crystal	space group	functional	average nearest-neighbor distance around Se (CN = 4) [angstrom]	average nearest-neighbor distance around S (CN = 4) [angstrom]
monoclinic ordered Cd$_{0.75}$Zn$_{0.25}$Se$_{0.75}$S$_{0.25}$	No. 6	PBE	2.629	2.530